compound & system & method & remark & intrinsic coercive field from the path's steepest slope (forward) [MV/cm] & intrinsic coercive field from the path's steepest slope (backward) [MV/cm] \\
\hline
polar Pca2₁ orthorhombic Hf₀.₅Zr₀.₅O₂ & (011) film, +1% biaxial strain, Hf₁₆Zr₁₆O₆₄ SQS cell, homogeneous polarization switching via Pbcm with O crossing the cation planes & r2SCAN+rVV10 & this method missed its lab check; real films switch at far lower fields & 15.3 & 15.5 \\